Simulation summary

| compound | case | functional | remark | result |
|---|---|---|---|---|
| AlH2(iPr-amd) adsorbed on Al-terminated NiAl(100) | iPr-amd: N,N'-diisopropylacetamidinate | r2SCAN+rVV10//rev-vdW-DF2 | the same calculation in rev-vdW-DF2 missed its lab check; some starts fell apart, so it may be short-lived | adsorption energy (negative if bound) -3.36 eV; formation energy (against Al(s), CH4(g), NH3(g) and H2(g)) 3.81 eV |
| acetylacetone (enol) adsorbed on hydroxylated α-Al2O3(0001), with 5.1 terminal OH and 5.1 bridging OH per nm² | adsorbed without dissociation, 0.73/nm² | RPBE-D3//r2SCAN+rVV10 | not checked against measurements; a bond of the surface opens | adsorption energy (negative if bound) -1.17 eV |
| TiBr4 on NH-terminated TiN(111), with 1 ML NH in the next-layer N sites | adsorbed without dissociation, 1.08/nm² | vdW-DF2 | not checked against measurements; an idealized termination | adsorption energy (negative if bound) -1.03 eV |
| MoCp(CO)2(NO) adsorbed on Mo(110) precovered with 4.6 O per nm² | surface cell area 1.75 nm² | r2SCAN+rVV10//rev-vdW-DF2 | the same calculation in rev-vdW-DF2 missed its lab check on clean surfaces | adsorption energy (negative if bound) -6.65 eV |
| Si3H8 at Ni-terminated Ni2Si(100) (δ phase, b < a < c axis convention) precovered by 2.9 CH2CHCH2 per nm² | surface cell area 1.05 nm² | r2SCAN+rVV10//rev-vdW-DF2 | the same calculation in rev-vdW-DF2 missed its lab check on clean surfaces; the layer rearranges into a higher form than its reference, and a lower one may exist; an adsorbate has partly split; it may split as it lands | adsorption energy (negative if bound) -2.57 eV; change in adsorption energy from the clean surface (positive if weaker) 1.37 eV |
| acetic acid adsorbed on InP(100)-(2×2), ending in P dimers with one H each | adsorbed without dissociation, 0.72/nm² | r2SCAN+rVV10 | not checked against measurements | adsorption energy (negative if bound) -0.76 eV |
| Co(CO)4_ad on the CoSi(100) facet terminated by both Co and Si and already bearing CH3 at a surface density of 5.1 nm⁻² | surface cell area 1.17 nm² | RPBE//rev-vdW-DF2 | the same calculation in rev-vdW-DF2 missed its lab check on clean surfaces; a pose with a barely broken bond is lower; an adsorbed state may be short-lived; it may split as it lands | adsorption energy (negative if bound) -0.43 eV |
| NH2/β-Si3N4(0001) with 6.0 Cl nm⁻² and 6.0 NH nm⁻² | adsorbed without dissociation, 0.67/nm² | ωB97M-V//r2SCAN+rVV10 | not checked against measurements; at best metastable, as a reacted form is lower in r2SCAN+rVV10 | adsorption energy (negative if bound) -0.15 eV |
| Zr(NMe2)4 adsorbed on GaN(0001), with OH on three in four of the top Ga atoms and H2O on the rest | adsorbed without dissociation, 0.95/nm² | ωB97M-V//r2SCAN+rVV10 | not checked against measurements; the slab has an unscreened polarization field; the surface is metastable, as it has a lower form; at best metastable, as a reacted form is lower in r2SCAN+rVV10 | adsorption energy (negative if bound) -1.10 eV |
| Si3H8 adsorbed on Ru/Si-terminated CsCl-type RuSi(110) precovered with 2.1 tmm per nm² | 0.97 nm² cell, tmm: trimethylenemethane | r2SCAN+rVV10//rev-vdW-DF2 | the same calculation in rev-vdW-DF2 missed its lab check on clean surfaces; an adsorbate has partly split; it may split as it lands | adsorption energy (negative if bound) -3.93 eV; change in adsorption energy from the clean surface (positive if weaker) 0.30 eV |
| adsorbed CH3CH(CH3)CH3 on Al/Ru-terminated RuAl(110) | - | rev-vdW-DF2 | this method missed its lab check | adsorption energy (negative if bound) -0.58 eV; formation energy (against CH4(g) and H2(g)) 1.31 eV |
| Rh(hfac)(CO)2 adsorbed on Rh(111) precovered with 7.6 O per nm² | 1.57 nm² cell, hfac: hexafluoroacetylacetonate | rev-vdW-DF2 | this method missed its lab check on clean surfaces; the layer rearranges into a higher form than its reference, and a lower one may exist; the layer has a lower arrangement that the search missed; the search may have missed a lower arrangement of the layer | adsorption energy (negative if bound) -1.91 eV; change in adsorption energy from the clean surface (positive if weaker) 1.47 eV |
| acetic acid adsorbed on fluorinated rutile GeO2(110), with 5.6 terminal F and 5.6 bridging F per nm² | adsorbed without dissociation, 0.93/nm² | HSE06-D3//r2SCAN+rVV10 | not checked against measurements; depends on the slab's thickness; at best metastable, as a reacted form is lower in r2SCAN+rVV10 | adsorption energy (negative if bound) -0.45 eV |
| SiH4/Si-terminated NbSi2(10-12) with an I precoverage of 5.2 nm⁻² | surface cell area 1.53 nm² | r2SCAN+rVV10//rev-vdW-DF2 | the same calculation in rev-vdW-DF2 missed its lab check on clean surfaces; the layer rearranges into a higher form than its reference, and a lower one may exist | adsorption energy (negative if bound) -0.37 eV |
| NiCp(NO) adsorbed on Ni/Si-terminated NiSi(111) precovered with 7.8 Ni per nm² | surface cell area 1.16 nm² | rev-vdW-DF2 | this method missed its lab check on clean surfaces | adsorption energy (negative if bound) -3.26 eV |
| adsorbed AlH(CH3)2 on IrAl(110) (mixed Al/Ir termination, 15.6 Ir/nm² preadsorbed) | surface cell area 1.02 nm² | RPBE//rev-vdW-DF2 | the same calculation in rev-vdW-DF2 missed its lab check on clean surfaces; a bond is so stretched that an adsorbate may be little more than its pieces; a pose with a barely broken bond is lower; an adsorbed state may be short-lived; it may split as it lands | adsorption energy (negative if bound) -2.41 eV |
| AlH(CH3)2 adsorbed on Al-terminated θ-CuAl2(001) precovered with 3.8 (Cp) per nm² | surface cell area 1.83 nm² | r2SCAN+rVV10//rev-vdW-DF2 | the same calculation in rev-vdW-DF2 missed its lab check on clean surfaces; the surface itself rearranges; an adsorbed state may be short-lived; the search may have missed a lower arrangement of the layer | adsorption energy (negative if bound) -0.92 eV |
| WF6 adsorbed on bare tetragonal SrTiO3(001) with SrO termination | adsorbed without dissociation, 0.83/nm² | ωB97M-V//r2SCAN+rVV10 | not checked against measurements; the real surface's reconstruction is left out | adsorption energy (negative if bound) -4.65 eV |
| IrF6 adsorbed on Si-precovered Ir(211) with 3.7 Si atoms per nm² | surface cell area 1.09 nm² | rev-vdW-DF2 | this method missed its lab check on clean surfaces; it may split as it lands | adsorption energy (negative if bound) -4.00 eV |
| H2 adsorbed on Al/Co-terminated CoAl(110) precovered with 7.7 CH3 per nm² | 0.91 nm² cell | rev-vdW-DF2 | this method missed its lab check on clean surfaces; it may split as it lands | adsorption energy (negative if bound) -0.07 eV |
| ScCp3 adsorbed on Al/Sc-terminated Al3Sc(111) precovered with 3.4 C2H5 per nm² | surface cell area 2.03 nm² | optB88-vdW//rev-vdW-DF2 | the same calculation in rev-vdW-DF2 missed its lab check on clean surfaces; the layer rearranges into a higher form than its reference, and a lower one may exist | adsorption energy (negative if bound) -1.14 eV; change in adsorption energy from the clean surface (positive if weaker) 0.37 eV |
| CH3 adsorbed on Si-terminated NiSi2(111) precovered with 3.5 CH3 per nm² | surface cell area 1.15 nm² | rev-vdW-DF2 | this method missed its lab check on clean surfaces | adsorption energy (negative if bound) -2.52 eV; change in adsorption energy from the clean surface (positive if weaker) 0.19 eV |
| SiH3(NMe2) adsorbed on bare monoclinic ZrO2(001) | adsorbed without dissociation, 0.93/nm² | HSE06-D3//r2SCAN+rVV10 | not checked against measurements; the surface is metastable, as it has a lower form; at best metastable, as a reacted form is lower in r2SCAN+rVV10 | adsorption energy (negative if bound) -2.39 eV |
| Ti(OiPr)4 adsorbed on bare GaAs(110) | adsorbed without dissociation, 0.55/nm² | ωB97M-V//r2SCAN+rVV10 | the same calculation in r2SCAN+rVV10 missed its lab check | adsorption energy (negative if bound) -2.04 eV |